FrLiZnS₂ [I-4m2] by DFT (r2SCAN) → number of electrons in occupied 3d states per Zn atom 10, centre of gravity of the occupied Zn 3d states with respect to the top of the valence band -5.82 eV, number of electrons in occupied 3p states per S atom 5.3, centre of gravity of the occupied S 3p states with respect to the top of the valence band -1.45 eV
ordered Sr₀.₅Ca₀.₅Pd₂Ge [P-6m2] by DFT (r2SCAN) → modulus of rigidity (G) 28.3 GPa, Young's modulus 74.6 GPa, Poisson ratio 0.32, ρ 7.02 g/cm^3, bulk modulus (K) 62.1 GPa, universal anisotropy index A^U 0.74